Simulation summary

r²SCAN gives the (110) surface of Hf2PdN (P4/nmm) a work function φ of 3.66 eV.

r²SCAN predicts that the (118) face of Ga4TiSc (No. 119) has a work function φ of 4.16 eV.

r²SCAN gives the (112) face of In4K (No. 139) a work function φ of 3.59 eV.

r2SCAN+rVV10 predicts that the (001) face of Al2In2Ba (No. 139) has a work function φ of 2.83 eV.

r²SCAN gives the (111) face of B31 manganese phosphide a work function φ of 4.11 eV.

r2SCAN+rVV10 gives the (001) face of CsC5 (No. 65) a work function φ of 2.34 eV.

r²SCAN gives the (10-10) surface of Hf3WC4 (P63/mmc) a work function φ of 3.79 eV.

r²SCAN predicts that the (110) face of IrReHf2 (No. 225) has a work function φ of 4.53 eV.

r²SCAN predicts that the (114) face of AlRe4V3 (No. 139) has a work function φ of 4.93 eV.

r²SCAN predicts that the (112) face of Ga2Sr5Ge (No. 140) has a work function φ of 2.33 eV.

r²SCAN gives the (110) face of Al3Ni2CoSi4 (No. 139) (spin polarization neglected) a work function φ of 4.32 eV.

r²SCAN predicts that the (10-10) face of HfMgS2 (No. 194) has a work function φ of 3.01 eV.

r²SCAN gives the (10-17) surface of Mg2Ni3Ga (R-3m) (no spin) a work function φ of 3.90 eV.

r²SCAN gives the (211) face of NiHf (No. 62) (spin polarization neglected) a work function φ of 3.98 eV.

r²SCAN predicts that the (110) face of Zr5Ge4 (No. 92) has a work function φ of 4.23 eV.

r²SCAN predicts that the (100) face of GaNiLa (No. 14) (spin polarization neglected) has a work function φ of 2.92 eV.

GGA-PBEsol predicts that the (10-12) face of BiHf2 (No. 194) has a work function φ of 3.95 eV.

r²SCAN predicts that the (100) surface of Sc2CO (Fd-3m) has a work function φ of 3.33 eV.

r²SCAN predicts that the (331) surface of Zr2TaGa (Fm-3m) has a work function φ of 3.79 eV.

r²SCAN predicts that the (10-10) face of RhMnP (No. 189) has a work function φ of 4.32 eV.

r²SCAN gives the (110) face of Hg9Au2PtPd6 (No. 65) a work function φ of 4.35 eV.

r²SCAN gives the (0001) face of Ti2AsSe2 (No. 166) a work function φ of 5.30 eV.

Experimentally, Ti (P63/mmc) has a work function of 4.33 eV (clean surface in vacuum). r²SCAN gives the (11-22) surface of α-Ti (P63/mmc) a work function φ of 3.68 eV.

r²SCAN predicts that the (4-3-11) face of AlOsRu6Zr6 (No. 148) has a work function φ of 3.69 eV.

r²SCAN gives the (010) surface of Ti10O19 (C2/m) a work function φ of 4.12 eV.

r2SCAN+rVV10 predicts that the (0001) face of Bi2NaTe4 (No. 166) has a work function φ of 5.68 eV.

r2SCAN+D4 gives the (110) surface of Ra2P (I4/mmm) a work function φ of 1.94 eV.

r²SCAN gives the (150) surface of V2WC3 (Immm) a work function φ of 4.24 eV.

r²SCAN predicts that the (010) surface of WIr (Pnma) has a work function φ of 5.04 eV.

r²SCAN gives the (01-12) face of Y2LaB6 (No. 166) a work function φ of 2.82 eV.

r²SCAN gives the (001) face of Hf5InLa3Se3S10 (No. 12) a work function φ of 3.60 eV.

RPBE gives the (111) face of CrB-type nickel monoboride (spin polarization neglected) a work function φ of 5.09 eV.